First-principles data

Compound  System  Theory  Remark  Infrared band strength per cell for out-of-plane polarisation [km/mol]
hydroxylated α-cristobalite SiO2(101) (single silanols, 4.9 OH/nm²)  band of the O-H stretch of weakly hydrogen-bonded OH bonded to Si (one mode per cell) at the reacting site before the step O-HfCl3* + H2 → O-HfHCl2* + HCl (earlier: HfCl4 binds at O-H and loses Cl as HCl), simulation cell of 1.6 nm²  rev-vdW-DF2  not checked against measurements  73